Simulation summary

NiO(dmap) adsorbed on Ni(111), dmap: 1-dimethylamino-2-propoxide | rev-vdW-DF2 | adsorbate net charge from Bader charge analysis: -0.68 e | adsorption-induced work function change at a coverage of one adsorbate per 0.85 nm²: -1.91 eV | upper end of the adsorbate's harmonic vibrational spectrum: 3040 cm-1
Hf(HCl)(NH) adsorbate on the Hf/N-terminated HfN(100) facet | rev-vdW-DF2 (remark: the program warned about an electronic state; some starts fell apart, so it may be short-lived) | adsorbate net charge from Bader charge analysis: -0.49 e | adsorption-induced work function change at a coverage of one adsorbate per 1.03 nm²: 0.19 eV | upper end of the adsorbate's harmonic vibrational spectrum: 3398 cm-1
IrCl* on Si-precovered Ir(111), 16.5 Si nm⁻², slab area 1.03 × 10⁻¹⁴ cm² per cell | rev-vdW-DF2 (remark: the surface itself rearranges; the layer rearranges into a lower form than its reference; an adsorbed state may be short-lived; the layer is metastable) | adsorbate net charge from Bader charge analysis: -1.69 e | adsorption-induced work function change: 0.49 eV | upper end of the adsorbate's harmonic vibrational spectrum: 358 cm-1
Ga(NMe2)3 adsorbed on hydroxylated α-Al2O3(0001), with 15.3 bridging OH per nm², molecular adsorption, coverage 0.73 nm⁻² | r2SCAN+rVV10 | Q_Bader(adsorbate), net: 0.05 e | adsorption-induced vacuum level shift: 0.28 eV
BuPO3H2 adsorbed on hydroxylated monoclinic HfO2(-111), with 2.3 terminal OH and 2.3 bridging OH per nm², coverage 0.76 per nm², intact | r2SCAN+rVV10 (remark: at best metastable, as a reacted form is lower in r2SCAN+rVV10) | Q_Bader(adsorbate), net: -0.03 e | adsorption-induced vacuum level shift: -0.23 eV
HCl adsorbed on InP(100)-(2×2), ending in P dimers with one H each, coverage 0.72 per nm², intact | r2SCAN+rVV10 | Q_Bader(adsorbate), net: -0.09 e | adsorption-induced vacuum level shift: 0.11 eV
CH2NC(CH3)NC adsorbate on Ni-terminated δ-Ni2Si(100) (lattice axes b < a < c) | rev-vdW-DF2 | adsorbate net charge from Bader charge analysis: -0.46 e | adsorption-induced work function change at a coverage of one adsorbate per 1.05 nm²: -0.38 eV | upper end of the adsorbate's harmonic vibrational spectrum: 3051 cm-1
CoH on the (0001) surface of cobalt | rev-vdW-DF2 (remark: some starts fell apart, so it may be short-lived) | adsorbate net charge from Bader charge analysis: -0.13 e | adsorption-induced work function change at a coverage of one adsorbate per 0.85 nm²: -0.50 eV | upper end of the adsorbate's harmonic vibrational spectrum: 964 cm-1